First-principles data

r²SCAN on r²SCAN+rVV10 geometries predicts that a surface N atom (bonded to 5 Ti, and to Ta of the adsorbate; 0.1 Å above the adsorbate-free surface's top heavy atom) beside the adsorbed product of the step Ta(NtBu)(NEt2)3 → Ta(NtBu)(NEt2)2* + NEt2* on bare TiN(100) (coverage 0.86 per nm²) (remark: the product may have lower forms) has a Q_Bader of N (ground state) of -1.86 e and a q_Bader(N) with the core hole (hole charge included) of -1.54 e.

r²SCAN on r²SCAN+rVV10 geometries predicts that an N atom (bonded to 2 C and Si) of intact adsorbed SiH2(NMe2)2 on pristine Cu(111) (surface coverage 1.14 nm⁻²) (remark: the hole is probably overscreened in this small cell) has a q_Bader(N) with the core hole (hole charge included) of -1.34 e and an extra electrons in the adsorbate's Bader volumes with the core hole relative to the ground state (overestimate of charge transfer) of 0.59.

r²SCAN on r²SCAN+rVV10 geometries gives an N atom (in a molecule with no bond to the surface; bonded to H and 2 Si; donating an H bond to O) of intact adsorbed SiMe3(NHSiMe3) on hydroxylated alpha-phase Al2O3 (0001) with 15.3 × 10¹⁴ bridging OH groups per cm² (surface coverage 0.73 nm⁻²) a Q_Bader of N (ground state) of -2.03 e, a q_Bader(N) with the core hole (hole charge included) of -1.58 e and an extra electrons in the adsorbate's Bader volumes with the core hole relative to the ground state (overestimate of charge transfer) of 0.07.

r²SCAN on r²SCAN+rVV10 geometries gives an N atom (bonded to H, C and Si) of intact adsorbed SiH2(NHtBu)2 on bare NiSi(010), in the setting Pnma, whose b is the shortest axis (coverage 0.44 per nm²) (remark: the thin slab distorts; the surface is metastable, as it has a lower form) a Q_Bader of N (ground state) of -1.61 e, a q_Bader(N) with the core hole (hole charge included) of -1.39 e and an extra electrons in the adsorbate's Bader volumes with the core hole relative to the ground state (overestimate of charge transfer) of 0.51.

r²SCAN on r²SCAN+rVV10 geometries predicts that an N atom (bonded to C and W) of intact adsorbed W(NtBu)2(NMe2)2 on bare (0001) β-Si3N4 (surface coverage 0.67 nm⁻²) (remark: the surface is metastable, as it has a lower form; partly dissociated, with a bond stretched by over 18%; less sure, as electrons probably drifted into a level that the hole pulls down) has a q_Bader(N) with the core hole (hole charge included) of -1.04 e and an extra electrons in the adsorbate's Bader volumes with the core hole relative to the ground state (overestimate of charge transfer) of 0.43.

r²SCAN gives a complex of substitutional Zr on the Al site and substitutional Mg on the Al site (Zr_Al–Mg_Al) in wurtzite aluminum nitride (q = 0) a Bader charge on a single N atom at 3.5 Å from the defect centre of -2.22 e, a Bader charge on a single Al atom at 3.7 Å from the defect centre of 2.40 e, an average net Bader charge of 2 aluminum atoms at a distance of 4.1 Å from the defect centre of 2.40 e, a Bader charge on a single N atom at 4.3 Å from the defect centre of -2.40 e and an average net Bader charge of 2 aluminum atoms at a distance of 4.3 Å from the defect centre of 2.40 e.

r²SCAN on r²SCAN+rVV10 geometries gives an N atom (in a molecule with no bond to the surface; bonded to 2 C and Ta; N-C 1.44 to 1.45 Å, N-Ta 2.04 Å; one of 4 alike) of intact adsorbed Ta(NMe2)5 on NiAl(110) (clean surface) (surface coverage 1.08 nm⁻²) (remark: the hole is probably overscreened in this small cell) a q_Bader(N) with the core hole (hole charge included) of -1.19 e and an extra electrons in the adsorbate's Bader volumes with the core hole relative to the ground state (overestimate of charge transfer) of 0.36.

r²SCAN on r²SCAN+rVV10 geometries predicts that an N atom (in H8NSi3; bonded to 3 Si, and to Ga of the surface) of reacted trisilylamine (split into H8NSi3 (on Ga and O) and H (on Ga)) on bare (010) β-Ga2O3 (surface coverage 0.73 nm⁻²) (remark: the surface is metastable, as it has a lower form; other products may be lower) has a Q_Bader of N (ground state) of -2.23 e, a q_Bader(N) with the core hole (hole charge included) of -1.72 e and an extra electrons in the adsorbate's Bader volumes with the core hole relative to the ground state (overestimate of charge transfer) of 0.26.

r²SCAN on r²SCAN+rVV10 geometries gives an N atom (in C3H11AlNO3; bonded to 3 C and Al) of the adsorbed product of the step O-AlH2(NMe3)* + O3 → O-AlH(NMe3)(OOOH)* (earlier: AlH3(NMe3) binds at O-H and loses H as H2) on low-cristobalite SiO2 (101) facet terminated by single silanols at 4.9/nm² (surface coverage 0.61 nm⁻²) (remark: the product may have lower forms) a Q_Bader of N (ground state) of -1.27 e, a q_Bader(N) with the core hole (hole charge included) of -1.21 e and an extra electrons in the adsorbate's Bader volumes with the core hole relative to the ground state (overestimate of charge transfer) of 0.06.

r²SCAN on r²SCAN+rVV10 geometries gives an N atom (in H3N2; bonded to H and N, and to 2 W of the surface) of the adsorbed product of the step N2H4 → NHNH2* + H* (N2H4 dissociates at a bond to H) on half-monolayer (2×1) phase of O in triply coordinated sites on W(110) (surface coverage 0.88 nm⁻²) (remark: the product may have lower forms) a Q_Bader of N (ground state) of -0.88 e, a q_Bader(N) with the core hole (hole charge included) of -0.93 e and an extra electrons in the adsorbate's Bader volumes with the core hole relative to the ground state (overestimate of charge transfer) of 0.56.

r²SCAN on r²SCAN+rVV10 geometries predicts that an N atom (in C8H25N4Sn; bonded to 2 C and Sn; one of 2 alike) of reacted Sn(NMe2)4 (turned into C8H25N4Sn (with H from the slab, on Hf and O)) on hydroxylated (-111) surface of monoclinic HfO2 (2.3 terminal OH/nm², 2.3 bridging OH/nm², 2.3 H2O/nm²) (surface coverage 0.76 nm⁻²) (remark: other products may be lower) has a Q_Bader of N (ground state) of -1.29 e, a q_Bader(N) with the core hole (hole charge included) of -1.19 e, an extra electrons in the adsorbate's Bader volumes with the core hole relative to the ground state (overestimate of charge transfer) of 0.14 and a range of initial-state N 1s core-level shifts among like atoms (max − min) of 0.06 eV.

r²SCAN on r²SCAN+rVV10 geometries gives an N atom (bonded to H, N and C; donating an H bond to O) of intact adsorbed benzotriazole on clean anatase TiO2(101) (surface coverage 0.86 nm⁻²) a Q_Bader of N (ground state) of -0.87 e, a q_Bader(N) with the core hole (hole charge included) of -0.93 e and an extra electrons in the adsorbate's Bader volumes with the core hole relative to the ground state (overestimate of charge transfer) of 0.13.

r²SCAN on r²SCAN+rVV10 geometries gives an N atom (in C4H13N2Si; bonded to 2 C and Si) of the adsorbed product of the step O-H* + SiH(NMe2)3 → O-SiH(NMe2)2* + HNMe2 on Ge(100)-(2×1) with every dimer capped by one OH and one H, the OH groups aligned on one side of the row (surface coverage 0.78 nm⁻²) (remark: the product may have lower forms) a Q_Bader of N (ground state) of -1.57 e, a q_Bader(N) with the core hole (hole charge included) of -1.34 e and an extra electrons in the adsorbate's Bader volumes with the core hole relative to the ground state (overestimate of charge transfer) of 0.13.

r²SCAN on r²SCAN+rVV10 geometries predicts that an N atom (bonded to 2 C and Sn; one of 2 alike) of intact adsorbed Sn(NMe2)4 on hydroxylated m-ZrO2(-111) slab with 4.5 bridge-bonded OH per nm² of surface (surface coverage 0.75 nm⁻²) (remark: a bond of the surface opens) has a Q_Bader of N (ground state) of -1.28 e, a q_Bader(N) with the core hole (hole charge included) of -1.19 e, an extra electrons in the adsorbate's Bader volumes with the core hole relative to the ground state (overestimate of charge transfer) of 0.14 and a range of initial-state N 1s core-level shifts among like atoms (max − min) of 0.31 eV.

r²SCAN on r²SCAN+rVV10 geometries gives an N atom (in C9H24HfN3; bonded to 2 C and Hf; one of 2 alike) of reacted Hf(NEtMe)4 (split into C9H24HfN3 (on Mo and O) and C3H8N (on Mo)) on Mo(110), with half a layer of O in threefold hollows (2×1) (coverage 0.55 per nm²) (remark: other products may be lower) a Q_Bader of N (ground state) of -1.30 e, a q_Bader(N) with the core hole (hole charge included) of -1.20 e, an extra electrons in the adsorbate's Bader volumes with the core hole relative to the ground state (overestimate of charge transfer) of 0.45 and a range of initial-state N 1s core-level shifts among like atoms (max − min) of 0.09 eV.

r²SCAN gives a complex of substitutional In on the Ga site and substitutional Ge on the Ga site (In_Ga–Ge_Ga) in wurtzite gallium nitride (#186) (q = +1) a Bader charge on a single N atom at 1.2 Å from the defect centre of -1.60 e, an average net Bader charge of 2 nitrogen atoms at a distance of 2.5 Å from the defect centre of -1.61 e, an average net Bader charge of 2 nitrogen atoms at a distance of 2.6 Å from the defect centre of -1.60 e, a Bader charge on a single N atom at 3.3 Å from the defect centre of -1.61 e, a Bader charge on a single N atom at 3.5 Å from the defect centre of -1.59 e and an average net Bader charge of 2 gallium atoms at a distance of 3.6 Å from the defect centre of 1.62 e.